Simulation summary

When the reaction SiClF2* → SiClF* + F* on Si-terminated IrSi(011) (axes b < a < c) is calculated with RPBE//rev-vdW-DF2 (remark: not checked against measurements), the ΔE_r (each adsorbed species calculated separately) is -0.49 eV. We ran r2SCAN+rVV10 on the reaction HfCp(NMe2)3 → Hf(C5H5)(NMe2)2* + NMe2* (HfCp(NMe2)3 = (cyclopentadienyl)tris(dimethylamido)hafnium) at a full inhibitor layer of benzaldehyde (bound by benzaldehyde → C7H5O* + ½ H2; 2.5 per nm²) on bare Ru(0001) (1.57 nm² cell) (remark: not checked against measurements; the inhibitors move aside, over an unknown barrier) and found that its energy change of reaction from isolated reactants to adsorbed products is 1.54 eV. When the reaction cyclo[C(CH2CH3)(O)CHCHCHCHCH]* → PhEt* + O* on Mo(321) (PhEt: ethylbenzene) is calculated with RPBE//rev-vdW-DF2 (remark: not checked against measurements), the ΔE_r (each adsorbed species calculated separately) is -1.49 eV. We ran r2SCAN+rVV10 on the reaction MoO2Cl2 → MoO2Cl* + Cl* at a full inhibitor layer of butanethiol (bound by BuSH + OH* → C4H9S* + H2O; 3.3 per nm²) on amorphous HfO2 with 6.7 OH per nm² (1.19 nm² cell) (remark: not checked against measurements; one patch of a glass that a learned potential made) and found that its energy change of reaction from isolated reactants to adsorbed products is -0.75 eV. When the reaction SiHF* → SiF* + H* on Si-terminated C54-TiSi2(111) is calculated with r2SCAN+rVV10//rev-vdW-DF2 (remark: not checked against measurements), the ΔE_r (each adsorbed species calculated separately) is 0.19 eV. We ran r2SCAN+rVV10//rev-vdW-DF2 on the reaction Zn(C2H5)(hfac)* → Zn(hfac)* + C2H5* on Ir(111) (hfac: hexafluoroacetylacetonate) (remark: this method puts whole depositions too far uphill) and found that its ΔE_r (each adsorbed species calculated separately) is -0.21 eV. When the decomposition C2H6* → C2H5* + H* over Si-terminated PtSi(011), indexed with b < a < c is calculated with r2SCAN+rVV10//rev-vdW-DF2 (remark: not checked against measurements), the ΔE_r (each adsorbed species calculated separately) is -1.39 eV. When the reaction O-[C3H9Si]* + Mo(NMe2)4 → O-Mo(NMe2)3* + [C3H9Si]NMe2 (Mo(NMe2)4 = tetrakis(dimethylamido)molybdenum) at a full inhibitor layer of (dimethylamino)trimethylsilane (bound by SiMe3(NMe2) + H* → SiC3H9* + C2H7N; 2.8 per nm²) on amorphous SiO2 with 4.1 OH per nm² (1.45 nm² cell) is calculated with HSE06-D3(BJ)//r2SCAN+rVV10 (remark: not checked against measurements; its electronic state is in doubt; one patch of a glass that a learned potential made; the slab has a lower form), the energy change of reaction from isolated reactants to adsorbed products is 1.48 eV. When the reaction [C4H9S]* + Hf(NMe2)4 → NMe2* + [C4H9S]Hf(NMe2)3 (Hf(NMe2)4 = tetrakis(dimethylamido)hafnium) at a full inhibitor layer of butanethiol (bound by BuSH + OH* → C4H9S* + H2O; 3.0 per nm²) on hydroxylated m-ZrO2(-111) with 4.5 bridging OH/nm² (simulation cell cross-section 1.33 nm²) is calculated with r2SCAN+rVV10 (remark: not checked against measurements; in the adsorbed product the ligand only bridges to the surface), the energy change of reaction from isolated reactants to adsorbed products is -0.73 eV. When the elementary step *Zn(C2H5) + *H → *Zn + *C2H6 over W(110) is calculated with rev-vdW-DF2 (remark: this method puts whole depositions too far uphill), the ΔE_r (each adsorbed species calculated separately) is 0.08 eV. When the ligand transfer F* + BBr3 → Br* + BFBr2, which hands Br to a top Al atom (originally bonded to 3 O and 3 F) on F-terminated α-Al2O3(0001) (15.3 F/nm²) (1.37 nm^2 surface supercell) is calculated with HSE06-D3(BJ)//r2SCAN+rVV10 (remark: not checked against measurements; a surface atom is also pulled from its site; the product has a lower form), the reaction energy ΔE = E(separated products) − E(separated reactants) is 2.07 eV and the product desorption energy is 0.51 eV. When the reaction Mg(C5H5)2(g) → MgC5H5* + C5H5* (dissociative adsorption; MgC5H5 goes to the Ga atom and C5H5 to the N atom) at two bonded surface atoms (bare Ga and bare N) on clean GaN(11-20) surface (periodic surface cell, 1.14 nm²) is calculated with HSE06-D3(BJ)//r2SCAN+rVV10 (remark: not checked against measurements; one fragment hasn't reached its own site), the ΔE_rxn from the separated reactants to the product is -1.67 eV. When the reaction Al(CH3CH(CH2)CH3)(iPr-amd)* → Al(iPr-amd)* + CH3CH(CH2)CH3* on Al-terminated θ-CuAl2(001) (iPr-amd: N,N'-diisopropylacetamidinate) is calculated with r2SCAN+rVV10//rev-vdW-DF2 (remark: this method puts whole depositions too far uphill), the ΔE_r (each adsorbed species calculated separately) is 0.21 eV. We ran ωB97M-V//r2SCAN+rVV10 on the reaction H2 → H* + H* on amorphous MoO3 with 4.1 OH per nm² (a model of molybdenum's native oxide) (1.46 nm² cell) (remark: not checked against measurements; one patch of a glass that a learned potential made) and found that its annealed-surface reaction energy, separated reactants to adsorbed products is 0.88 eV. We ran rev-vdW-DF2//r2SCAN+rVV10 on the etch step (*Si)2(*SiH)SiH + H(g) → (*Si)2SiH2 + *SiH• (H• breaking the Si-Si dimer bond; biaxially strained by -2%) on H-Si(100) surface (2×1, 1 H on each dimer atom) (supercell cross-section 1.14 nm²) (remark: not checked against measurements) and found that its reaction energy ΔE_r (product relative to isolated reactants) is -1.31 eV. We ran PBE0-D3(BJ) on r2SCAN+rVV10 geometries on the reaction Si-H + H2 → Si-H + H2 of one molecule with one Si-H bond in a-Si:H (10% H, H12Si108 cell) (one typical site, bond length 1.5 Å, first shell of attacked Si: H 1.50 Å, Si 2.38 Å, Si 2.39 Å, Si 2.41 Å, first shell of leaving H: 1 Si) (remark: the same calculation in r2SCAN+rVV10 missed its lab check on reaction energies; a learned potential made the glass; some cells of the glass have a lower form; an exchange, so it measures only a rearrangement of the glass) and found that its energy change on reaction (starting from the free gas and the empty glass, by-product lost to the gas phase, negative if energetically favoured) is 0.00 eV.